Simulation summary

Formula  Symmetry  System  Method  Remark  Result
Sr2NiAuAl4  #6  -  r2SCAN  -  density of states within about 0.4 eV of the Fermi level 0.436 states/eV per atom
Zr5Si2As  Fmmm  W substituting for Zr (4-fold site), 1 in 20  HSE06  -  density of states within about 0.4 eV of the Fermi level 0.574 states/eV per atom
Ba2CaYTe4  #10  La substituting for Y, 1 in 4  r²SCAN+rVV10  -  density of states within about 0.4 eV of the Fermi level 0.319 states/eV per atom
corundum-type V2O3  R-3c  Hf substituting for V, 1 in 16  r2SCAN  -  density of states within about 0.4 eV of the Fermi level 0.436 states/eV per atom; spin polarisation near the Fermi level 99.43 %; net spin moment of the cell 31 μB; largest spin moment on one atom 1.721 μB
Mg2WPd9  #123  neutral Pd on the W site, 48-atom cell  r²SCAN+SOC  -  density of states within about 0.4 eV of the Fermi level 0.748 states/eV per atom
Ba2AgCu3As4  #115  neutral As on the Cu site (5-fold site), 30-atom cell  SOGGA  -  density of states within about 0.4 eV of the Fermi level 0.344 states/eV per atom
TiAl7  #225  neutral vacancy on the Al sublattice (next to 10 Al and 2 Ti), 32-atom cell  HSEsol  -  density of states within about 0.4 eV of the Fermi level 0.485 states/eV per atom
ZrIr5P  P4/mmm  Nb substituting for Zr, 1 in 4  SG4  -  density of states within about 0.4 eV of the Fermi level 0.561 states/eV per atom
Y4As3Sb  #65  -  r²SCAN+SOC  -  density of states within about 0.4 eV of the Fermi level 0.100 states/eV per atom
Au13Ag3  #38  neutral vacancy on the Ag sublattice (next to 2 Ag and 10 Au), 32-atom cell  HSE06  -  density of states within about 0.4 eV of the Fermi level 0.226 states/eV per atom
Ni6BSi2  #157  neutral B on the Ni site (12-fold site), 27-atom cell  r2SCAN  -  density of states within about 0.4 eV of the Fermi level 0.303 states/eV per atom
ScCu2O4  #15  -  r2SCAN  doubtful: the cells may differ in a second way, such as a distortion that only some of them made, so their differences needn't come from the stated change  density of states within about 0.4 eV of the Fermi level 0.254 states/eV per atom
Ni4AuZn3  #51  neutral Au on the Zn site (site 2 of 3), 32-atom cell  HSE06  -  density of states within about 0.4 eV of the Fermi level 0.320 states/eV per atom
LaY3Te4  #65  neutral vacancy on the Y sublattice (site 1 of 2), 48-atom cell  r2SCAN  -  density of states within about 0.4 eV of the Fermi level 0.587 states/eV per atom
SrRhAuGa2  #67  Pd substituting for Rh, 1 in 6  N12  -  density of states within about 0.4 eV of the Fermi level 0.425 states/eV per atom
IrPtSi4  #70  Al substituting for Si, 1 in 16  HSE06  -  density of states within about 0.4 eV of the Fermi level 0.203 states/eV per atom